DFT results

We ran GGA-PBEsol on Sc4AlN4 in I4/mmm and found that its V/N is 11.7 Å³/atom.

When Sc2 Se4 Sn1 in No. 62 is calculated with r²SCAN+rVV10, the V/N is 25.0 Å³/atom.

When Cu2HgGeTe3S in Cm is calculated with r²SCAN+rVV10, the V/N is 25.9 Å³/atom.

We ran r²SCAN on Cs2SnSi3As6 in C2/c and found that its V/N is 28.9 Å³/atom.

When Sb4 Sn3 in No. 166 is calculated with vdW-DF3-opt2, the V/N is 29.9 Å³/atom.

We ran r²SCAN+U+rVV10 on Ir1 O9 V3 in No. 15 and found that its V/N is 15.0 Å³/atom.

We ran r²SCAN on In4 Li1 Se5 in No. 166 and found that its V/N is 24.6 Å³/atom.

When Be1 Hf1 N2 in No. 156 is calculated with r²SCAN, the V/N is 10.4 Å³/atom.

We ran r²SCAN+rVV10 on Ba1 Mn2 Te6 in No. 139 and found that its V/N is 34.8 Å³/atom.

When Ga2 Hg1 Se2 in No. 164 is calculated with HSE06+D3, the V/N is 24.9 Å³/atom.

We ran r²SCAN on Ge1 Hf3 O8 in No. 215 and found that its V/N is 10.7 Å³/atom.

When Ca1 Ge1 N2 in No. 29 is calculated with r²SCAN, the V/N is 13.5 Å³/atom.

When Ba1 Cu2 O4 in No. 62 is calculated with r²SCAN+U, the V/N is 15.7 Å³/atom.

When CaYHf2N4 in Imma is calculated with r²SCAN, the V/N is 12.8 Å³/atom.

When Li1 O3 Sc2 in No. 12 is calculated with r²SCAN, the V/N is 10.3 Å³/atom.

When Al4 Ge1 O8 in No. 4 is calculated with r²SCAN, the V/N is 11.2 Å³/atom.